First-principles data

At the HSE06 level, a Co(C) center in cubic diamond (C) (charge state 0, total spin 1/2, approximate point group C2v) shows a summed spin population Σρ(C) of 0.43 electrons and a summed spin population Σρ(Co) of 0.57 electrons.
According to TASK on r2SCAN+rVV10 geometries, As-doped 2H-MoTe₂ (P63/mmc) with 1% of Te sites substituted (2.6×10²⁰ cm⁻³) (layered crystal in bulk form, neutral dopant superlattice, r2SCAN+rVV10 cell parameters of the undoped host, SOC excluded) (remark: not checked against measurements; the sampled k-points may miss some valleys) has a Fermi energy below the valence band edge for jellium doping of the pure host to the same hole density of 0.090 eV.
According to RPBE on r2SCAN geometries, a Snᵢ center in NbSi₂ (P6₂22) (remark: not checked against measurements; it pushes an atom of Si off its site) has a dissolution energy of Sn, referenced to bulk Sn of 4.47 eV.
At the PBEsol level, Pb-substituted perovskite SrTiO₃ (1 Pb on Sr sites per 8 formula units) (stress-free, space group R3, pseudocubic axes a ≤ b ≤ c, single domain at 0 K and fixed strain) (remark: the same calculation in r2SCAN+rVV10 missed its lab check; a very soft mode makes the permittivity uncertain along one axis; the cell is polar, so this may be a frozen ferroelectric's response; omits the quantum motion that keeps real SrTiO3 non-polar) shows a smallest eigenvalue of the static dielectric tensor of 102, an intermediate principal value of the static permittivity tensor of 215 and an ε_static (largest eigenvalue) of 215.
According to r2SCAN, AlP (F-43m) with Be on 1.56% of the Al sites (3.8×10²⁰ cm⁻³) (periodic array of neutral dopants, at the undoped r2SCAN lattice, no spin-orbit coupling) (remark: not checked against measurements) has a valence band maximum relative to the Fermi level of 0.080 eV and an E_CBM − EF of 1.991 eV.
According to RPBE//rev-vdW-DF2, Ta(NH₂)(HI)I₄* dissociation into Ta(NH₂)I₄* + HI* on the nitrogen-terminated (101̄1) surface of ε-TaN (remark: this method puts whole depositions too far uphill) has a ΔE_rxn (species adsorbed separately) of -2.91 eV.
According to RPBE//rev-vdW-DF2, C₂H₂ adsorbate on Ni₂Al₃(101̄1), Al-terminated (remark: the same calculation in rev-vdW-DF2 missed its lab check) has an adsorption energy ΔE_ads (exothermic negative) of -2.28 eV and an energy of formation from CH₄(g) and H₂(g) of 2.26 eV.
At the HSE06 on r2SCAN+rVV10 geometries level, Gd on the Hf sublattice paired with a missing O atom at the 180° ferroelectric domain wall on (100) in polar orthorhombic (Pca2₁) HfO₂ (tetragonal-reversed, polar-in-register wall, charge +1, positions (0, 0, 0) and (0.25, -0.25, 0.25) of the non-polar parent unit cell, 3-fold coordinated O, one defect every 51 Å² of wall) (remark: not checked against measurements; the wall slides freely from some places; uncorrected for its images' field, which can attract the wall) shows a domain-wall binding energy of the defect (positive = bound) of 1.498 eV.
According to ωB97M-V/SMD//B3LYP-D4 with no outer waters, aqueous [NbO(C3H2O4)(C3H3O4)(H2O)2] (distorted pentagonal bipyramidal, singlet, ligand bound by 4 carboxyl O, protonated at carboxyl O; ligand, in any protonation state: malonate) has a lowest niobium–carboxyl oxygen Wiberg bond order of 0.38, a greatest Wiberg BO of any Nb–O(carboxy) bond of 0.61, a WBI(Nb–O_oxo) of 1.96, a min. Nb–O(aqua) Wiberg bond order (WBO) of 0.21 and a maximum Nb–OH₂ Wiberg bond index of 0.34.
According to transition-state theory on HSE06-D3(BJ)//r2SCAN+rVV10 with a ωB97M-V cluster correction, the reaction N-Zr(NMe2)3* + NH3 + NH3 → N-Zr(NH2)(NMe2)2* + HNMe2 + NH3 (co-reactant's ligand exchange; following N-H* + Zr(NMe2)4 → N-Zr(NMe2)3* + HNMe2; the grafted Zr is bonded to one NH and one NH2 of the surface) on (0001) face of β-Si₃N₄ bearing 6.0 NH₂ and 6.0 NH per 100 Å² (1.50 nm² surface cell) (remark: r2SCAN+rVV10 missed its lab check on barriers) has a log10(k/s⁻¹) from the adsorbed state at 100 °C of -2.0, a log10(k/s⁻¹) from the adsorbed state at 200 °C of 0.8, a log10(k/s⁻¹) from the adsorbed state at 300 °C of 2.6 and a log10(k/s⁻¹) from the adsorbed state at 400 °C of 3.9.
At the r2SCAN level, an O atom (bonded to 1 In and 2 Ga; 3.10 Å from the defect) at an O vacancy (charge 0; the missing O was bonded to 3 Ga; nearest metals Ga at 1.7 Å, Ga at 2.2 Å, Ga at 2.2 Å, Ga at 3.4 Å and Ga at 3.5 Å) in amorphous In-Ga-O with In:Ga = 1:5 (remark: not checked against measurements; a learned potential made the glass; includes a lasting rearrangement of the glass; with the core hole its sign may differ) shows an initial-state O 1s binding energy relative to the average for oxygen in the defect-free film of -0.50 eV and an initial-state chemical shift of the O 1s XPS binding energy from the same atom's defect-free value of 0.09 eV.
According to LAK on r2SCAN geometries, a Zn atom (bonded to 4 O; 2.75 Å from the defect) at interstitial H (charge +1; as a hydroxyl; nearest metals In at 2.6 Å, In at 2.6 Å, In at 2.7 Å, Zn at 2.8 Å and Zn at 2.9 Å) in amorphous In-Zn-O with In:Zn = 2:1 (remark: such values missed their lab check; a learned potential made the glass) has a C_Q (e²qQ/h) of ⁶⁷Zn of 20.1 MHz.
At the rev-vdW-DF2 level, *SiClCH₃ decomposition to *CH₃ + *SiCl over the Ni/Si-terminated (010) facet of NiSi (lattice constants b < a < c) (remark: this method missed its lab check) shows an energy barrier for the surface reaction from the adsorbed initial state of 0.74 eV.
At the r2SCAN on r2SCAN+rVV10 geometries level, a free-standing (101) slab of polar orthorhombic (Pca21) ZrO₂ with 8 cation layers (polar c axis, 1 HCl adsorbed on each surface per 37 Å² cell, surfaces labeled by the as-cut polarization) (remark: not checked against measurements; the film left that phase as it relaxed, and what it became depends on the search; the bare film is only metastable) shows an adsorption energy per HCl relative to the bare film (negative if favorable) of -2.920 eV.
At the PW6B95-D3(BJ)//ωB97X-D3(BJ) level, the gas-phase protolysis NbCp(CO)4 + HCl → NbCl(CO)4 + CpH (remark: the same calculation in ωB97M-V missed its lab check on activation energies; a lower saddle may exist) shows a ΔH‡ (298 K, singlet path, vs. separated reactants) of 141.6 kJ mol⁻¹.
According to r2SCAN ΔSCF on r2SCAN+rVV10 geometries, a surface Hf atom (bonded to 6 O, and to Si of the adsorbate; 1.5 Å below the adsorbate-free surface's top heavy atom) beside intact adsorbed SiH2 on hydroxylated monoclinic HfO2(-111), with 2.3 terminal OH and 2.3 bridging OH per nm² (coverage 0.76 per nm²) (remark: its lab check passed, but had no case like this; less sure for a transition metal in a compound) has a binding energy offset of the hafnium 4f7/2 photoemission peak from the substrate's own peak of -0.40 eV, a Hf 4f7/2 core-level shift excluding final-state screening, relative to the same line of the substrate of -0.33 eV and a ΔBE_final(Hf 4f7/2) vs. substrate peak of -0.07 eV.
According to rev-vdW-DF2, the reaction RuH(PF3)* → RuH* + PF3* on Al/Ru-terminated RuAl(110) (remark: this method puts whole depositions too far uphill; a ligand is bound by another atom than usual) has a ΔE_rxn (species adsorbed separately) of 0.09 eV.
At the r2SCAN+rVV10 level, a threefold-coordinated Ga atom with one dangling bond and three As neighbours, near the interface between Al₂O₃ and In₀.₅Ga₀.₅As(110) (1.2 Å into the In0.5Ga0.5As from interface 1, the upper (110) face of In0.5Ga0.5As against Al2O3, total charge 0, reaction: Ga• + NH3 → Ga-NH2 + H) (remark: one path at one site in one model; the released atom ends up bonded, not free; not checked against measurements) shows an initial-state energy on the reaction path, measured from the bare neutral dangling bond and isolated NH₃ of -0.31 eV and an energy at the top of the minimum-energy path relative to the unreacted neutral dangling bond and isolated NH₃ of 0.72 eV.
According to r2SCAN with HSE06 band edges, a P(Sn) center in inverse spinel Zn₂SnO₄ (P4₁22) (optimal growth conditions for doping, P at -1.92 eV and Sn at 0 eV on a chemical-potential scale where the pure elements are 0) (remark: not checked against measurements) has a formation energy (charge +1, Fermi level at VBM) of -0.56 eV and a formation energy with the Fermi level at midgap of 1.07 eV.
At the PBEsol level, Sn-doped polar orthorhombic Hf₀.₅Zr₀.₅O₂ (Pca2₁) with Sn on 6.25% of cation sites (biaxially strained (0%) (111) film, single Hf₁₅Zr₁₅Sn₂O₆₄ SQS, coherent polarization reversal by exchange of the polar and nonpolar spacer layers) (remark: not checked against measurements) shows a ΔE(reversed − initial), same dopant site occupancy of 0.1 meV per formula unit and a Ps along c (ΔP/2) of 52.7 μC/cm².
At the rev-vdW-DF2 level, an ordered monolayer of the thiol C2H6S (R-SH → RS* + ½ H2, R = ethyl) on pristine (111) facet of Ir (remark: not checked against measurements; a thicker slab probably binds a little more strongly; a small difference, which magnifies errors) shows a differential reaction energy per molecule from 3.93 to 4.49 molecules/nm² (negative = favorable) of -1.5 eV and a differential reaction energy per molecule from 4.49 to 5.24 molecules/nm² (negative = favorable) of -1.3 eV.
At the RPBE-D3//r2SCAN+rVV10 level, acetylacetone (enol) adsorbed on GaN(10-10), with one NH2 on each top Ga and one H on each top N (coverage 1.01 per nm², reacted: split into C5H7O2 (unbound) and H (on N), 1 O-H bond opened) (remark: not checked against measurements; other products may be lower) shows a reactive adsorption energy from the gas (negative if exothermic) of -1.22 eV.
According to r2SCAN+rVV10, ZrO₂ (polar orthorhombic Pca2₁) doped with La on 6.25% of the cation sublattice and charge-balanced by vacancies on 1.56% of O sites (in-plane lattice fixed to the polar phase's (111) plane at -1% biaxial strain, most stable orientation of this phase, one Zr₃₀La₂O₆₃ special quasirandom structure) has an ECN of La of 6.6, an average bond length of La of 2.389 Å, an ECN of Zr of 6.6, an average bond length of Zr of 2.138 Å, an ECN of O of 3.3 and an average bond length of O of 2.143 Å.
According to HISS, the F(O)-Hf(Si) associate in alpha-quartz SiO₂ (P3₂21) (N↑ − N↓ equivalent to 1 μB at q = 0 and 0 μB at q = -1, higher-lying local minimum at q = -1) (remark: it has rearranged away from the named sites; one charge is never the lowest (negative U); such values missed their lab check) has a structural relaxation energy of the q = 0 state from the atomic positions of the q = -1 state of 1.94 eV and a structural relaxation energy of the q = -1 state from the atomic positions of the q = 0 state of 2.16 eV.